Q: What does revPBE give for an ultrathin sheet of WMoSe₄ (+0.75% uniaxial strain along the shortest lattice vector) (remark: doubtful)?
A: The effective mass of electrons is 0.47 m_e.

Task: estimate the LDA result for InGa4P5 [I-4].
Answer: effective mass of electrons 0.09 m_e

Q: What does PBEsol+D3(BJ) give for α-NaH₂N [Fddd] (under uniaxial strain of +1.5% in the [001] direction)?
A: The effective mass of electrons is 0.40 m_e.

Q: What does RPBE give for HfTi₃O₈ [C222] (at 16 GPa)?
A: The effective mass of electrons is 0.64 m_e.

Task: estimate the PBEsol result for Hf₃SnO₈ [Cmmm].
Answer: effective mass of electrons 0.65 m_e

Q: What does PBE give for GeSiN₂O [P2₁]?
A: The effective mass of electrons is 0.42 m_e.

Q: What does LDA give for LiAuTe [Fddd]?
A: The effective mass of electrons is 0.37 m_e.

Task: estimate the PBEsol result for Li₃TaO₄ [Pmn2₁] (+1% [001] uniaxial strain, lateral dimensions fixed).
Answer: effective mass of electrons 0.67 m_e

Task: estimate the PBE result for Y2Ga3N5 [I4/mmm].
Answer: effective mass of electrons 0.25 m_e

Q: What does PBEsol give for HfGeSi₂O₈ [Pmmm] (at 20 GPa)?
A: The effective mass of electrons is 0.53 m_e.

Q: What does PBEsol give for AgLiCaS₂ [I4̄m2]?
A: The effective mass of electrons is 0.23 m_e.

Q: What does PBEsol give for ScInBN₃ [P3m1]?
A: The effective mass of electrons is 0.38 m_e.

Task: estimate the PBE result for SnGeSi4N8 [Pm] (+2.4% biaxial strain in the (001) plane, other dimensions held).
Answer: effective mass of electrons 0.37 m_e

Q: What does PBE+D3(BJ) give for NaLiBa2Bi2 [P-62m]?
A: The effective mass of electrons is 0.09 m_e.

Task: estimate the PBEsol result for Sc2In3Al2N7 [R3m] (+0.5% uniaxial strain along [0001]).
Answer: effective mass of electrons 0.51 m_e

Task: estimate the optB88-vdW result for WSe₃ [P4/ncc] (-1.5% equibiaxial strain in (001)).
Answer: effective mass of electrons 0.34 m_e

Q: What does PBEsol give for TaVO₅ [P2₁/m] (at 4.5 GPa) (remark: doubtful)?
A: The effective mass of electrons is 5.86 m_e.

Q: What does r2SCAN give for Y₄AsO₄Cl [P2/m] (under uniaxial strain of -0.5% in the [010] direction)?
A: The effective mass of electrons is 0.69 m_e.

Task: estimate the r²SCAN+rVV10 result for Mg2ZrTiO6 [P4/mmm].
Answer: effective mass of electrons 0.32 m_e

Q: What does PBE give for ScLuAl₂O₆ [P3̄m1]?
A: The effective mass of electrons is 0.42 m_e.

Q: What does PBEsol give for Li₄LaNbN₄ [P2/m]?
A: The effective mass of electrons is 0.51 m_e.

Q: What does PBE+D4 give for AlPO₄ [P6₃mc] (+1.2% equibiaxial strain in (0001))?
A: The effective mass of electrons is 0.61 m_e.

Q: What does PBE+D3(BJ) give for P-AuBr (under uniaxial strain of -1.5% in the [100] direction)?
A: The effective mass of electrons is 0.67 m_e.

Task: estimate the PBE+D3(BJ) result for an ultrathin sheet of In₆Se₅S (-1% uniaxial strain along the shortest lattice vector).
Answer: effective mass of electrons 0.19 m_e